Computed values

compound & space group & case & theory & remark & result \\
\hline
AlN(0001), with three F for every four top Al atoms & - & surface Al atom (bonded to 3 N, and to C of the adsorbate; 1.6 Å below the adsorbate-free surface's top heavy atom) beside reacted InMe3 (split into C2H6In (on Al and F) and CH3 (on Al)), coverage 1.00 per nm² & r²SCAN ΔSCF on r²SCAN+rVV10 geometries & its lab check passed, but had no case like this; the slab has an unscreened polarization field; other products may be lower & Al 2p3/2 final-state shift vs. the substrate line 0.13 eV \\
rhombohedral LaAlO3 & R-3c & N on O's site, net spin 0 μB at charge +3 and 1 μB at charge +2, in a metastable form at charge +2 & HSE06 hybrid DFT & it has rearranged away from the named sites; one charge is never the lowest (negative U); from an extrapolated curve; such barriers missed their lab check, and real ones can be far lower & classical barrier to electron trapping by the defect in charge state +3, from configuration-coordinate curves 0.01 eV; electron capture barrier from Marcus theory (initial charge state +3) 0.01 eV; nonradiative hole capture barrier in the Marcus approximation, charge state +2 before capture 1.83 eV \\
surface step TiF$_4$* + SiH$_3$* → TiF$_3$* + SiH$_3$F* at the (131) surface of C54-phase TiSi$_2$ with mixed Si/Ti termination (axes a < b < c) & - & - & optB88-vdW//rev-vdW-DF2 & this method puts whole depositions too far uphill & surface reaction energy ΔE, each adsorbate in its own cell 0.16 eV \\
reaction Ru(EtCp)2* → Ru(EtCp)* + (EtCp)* on Ru(10-15) precovered with 5.9 O per nm² & - & 1.69 nm² surface supercell & optB88-vdW//rev-vdW-DF2 & the same calculation in rev-vdW-DF2 missed its lab check on clean surfaces' barriers; the layer rearranges into a higher form than its reference, and a lower one may exist; the search may have missed a lower arrangement of the layer & saddle-point energy with respect to the gaseous reactant -1.86 eV; ΔΔE_TS (covered − clean, each vs. gas phase) 1.00 eV \\
amorphous In-Ga-Zn oxide (In:Ga:Zn = 5:1:3) & - & In atom (bonded to 5 O; 2.48 Å from the defect) at interstitial H (charge -1; as a hydroxyl; nearest metals Zn at 2.3 Å, Zn at 2.4 Å, In at 2.5 Å, Zn at 2.7 Å and Ga at 2.8 Å) & LAK on r²SCAN geometries & such values missed their lab check, which had only other elements; a learned potential made the glass; the structure isn't a minimum in HSE06; it may ionize in a larger cell; metals trap two of the electrons, and in HSE06 such forms are almost never as stable as charge +1; includes a lasting rearrangement of the glass & ¹¹⁵In nuclear quadrupole coupling constant (C_Q) -213 MHz \\
reaction Cu(P(CH3)3)(Cp)* → Cu(P(CH3)3)* + (Cp)* on Al-terminated θ-CuAl2(001) precovered with 2.7 CH3CH(CH2)CH3 per nm² & - & 1.83 nm² surface supercell & RPBE//rev-vdW-DF2 & the saddle has no imaginary mode on a rigid slab; the surface itself rearranges; the layer rearranges into a higher form than its reference, and a lower one may exist; the search may have missed a lower arrangement of the layer & saddle-point energy with respect to the gaseous reactant 1.18 eV; ΔΔE_TS (covered − clean, each vs. gas phase) 1.64 eV \\
a-In-Zn-O (cation ratio In:Zn = 2:1) & - & O atom (bonded to 3 In and 1 Zn; 3.88 Å from the defect) at interstitial H (charge +1; as a hydroxyl; nearest metals Zn at 2.3 Å, In at 2.6 Å, In at 2.7 Å, In at 2.7 Å and In at 2.8 Å) & r2SCAN meta-GGA & not checked against measurements; a learned potential made the glass; the structure isn't a minimum in HSE06; without the cell's charged background, about 0.2 eV higher per unit of positive charge; with the core hole its sign may differ & initial-state O 1s core-level binding energy shift relative to the O average in the defect-free film 0.33 eV; O 1s binding energy shift in the initial-state approximation, relative to the same atom without the defect 0.00 eV \\
Mg substituted on the Al sublattice at the Al-terminated θ-CuAl$_2$(001) ‖ TiN(001) coincidence interface & - & one impurity atom per 0.72 nm², near-coincidence match of 1:4 surface cells, in-plane rotation 0°, misfit accommodated by straining TiN 0.3% and 0.3% & r2SCAN meta-GGA & not checked against measurements; an idealized interface, with no sites tried inside the TiN & free-surface segregation energy from a substitutional site in bulk CuAl$_2$ (negative if bound), solute on the CuAl$_2$ fracture surface -0.38 eV \\
amorphous Ta$_2$O$_5$ sandwiched between TiN(001) electrodes with 5.2 additional O atoms/nm² & - & O atom (bonded to 1 H at 0.97 Å, 1 Ti at 2.06 Å and 1 Ta at 2.13 Å; bonded to the added H; 2.0 Å into the amorphous Ta2O5 from the electrode's outer plane) at interstitial H (2.4 Å into the amorphous Ta2O5 from the electrode's outer plane) in a stack & PBEsol ΔSCF on r²SCAN geometries & atoms' shifts narrowly missed their lab check; one small model of the interface & O 1s CLS vs. the same atom with the defect absent 1.66 eV; O 1s ΔBE, initial-state part (with defect minus without, same atom) 0.58 eV; O 1s chemical shift due to final-state effects, relative to the same atom in the defect-free system 1.08 eV \\
amorphous Ga$_2$O$_3$ & - & Ga atom (bonded to 4 O; to 5 O without the defect; 2.28 Å from the defect) at an O vacancy (charge 0; the missing O was bonded to 3 Ga; nearest metals Ga at 1.4 Å, Ga at 1.5 Å, Ga at 2.3 Å, Ga at 3.3 Å and Ga at 3.3 Å) & HSE06 on r²SCAN geometries & such values missed their lab check; a learned potential made the glass & ⁷¹Ga quadrupole coupling C_Q (eQV_zz/h) -30.3 MHz \\
the reaction Al(C2H5)(MeCp)* → Al(C2H5)* + (MeCp)* on Al-terminated D023-ZrAl3(110) & - & - & r²SCAN+rVV10//rev-vdW-DF2 & the same calculation in rev-vdW-DF2 missed its lab check; no saddle, as the path falls straight to the products; the top lies below the separated reactants or products & ΔE$_{max}$ of the proposed path vs. adsorbed reactant -0.09 eV \\
the reaction SiH2I2* → SiH2I* + I* on Si-terminated CoSi2(111) precovered with 1.3 iPr-amd per nm² & - & 1.49 nm² cell, iPr-amd: N,N'-diisopropylacetamidinate & rev-vdW-DF2 & - & stretched Si-I bond length in the TS geometry (bond breaking) 2.78 Å; absolute value of the transition-state imaginary frequency, frozen slab 13 cm-1; transition-state net Bader charge of the adsorbate -0.45 e; zero-point vibrational energy correction to the forward reaction barrier -0.03 eV \\